DFT results

1. AlCdSbSe (No. 160): r2SCAN meta-GGA powder d 51.1 pm/V, largest d with pump and harmonic polarised alike 75.6 pm/V, Miller ratio 0.140 pm/V
2. ZrW2O8 (Pmn21): r2SCAN meta-GGA powder d 1.21 pm/V, largest d with pump and harmonic polarised alike 2.55 pm/V, Miller ratio 0.098 pm/V
3. wurtzite BN: r2SCAN meta-GGA powder d 1.39 pm/V, largest d with pump and harmonic polarised alike 2.59 pm/V, Miller ratio 0.034 pm/V
4. B3H18LiMgN2 (No. 176): r2SCAN meta-GGA powder d 0.00 pm/V, largest d with pump and harmonic polarised alike 0.00 pm/V
5. InPt2SbTi2 (No. 122): r2SCAN meta-GGA powder d 36.6 pm/V, largest d with pump and harmonic polarised alike 50.0 pm/V, Miller ratio 0.006 pm/V
6. Ag2In2SiS6 (Cc): r2SCAN meta-GGA powder d 6.73 pm/V, largest d with pump and harmonic polarised alike 8.95 pm/V, Miller ratio 0.059 pm/V
7. epsilon-InSe: r2SCAN meta-GGA powder d 26.9 pm/V, largest d with pump and harmonic polarised alike 38.9 pm/V, Miller ratio 0.111 pm/V
8. Li2ZnSiO4 (Pmn21): r2SCAN meta-GGA powder d 0.32 pm/V, largest d with pump and harmonic polarised alike 0.72 pm/V, Miller ratio 0.049 pm/V